When an ultrathin sheet of α-GeSe (3 monolayers) is calculated with DFT (LDA), the cleavage energy E_cl is 0.47 J/m^2.
When an ultrathin sheet of 1T-HfSe2 (layer number N = 1) is calculated with DFT (LDA), the cleavage energy E_cl is 0.31 J/m^2.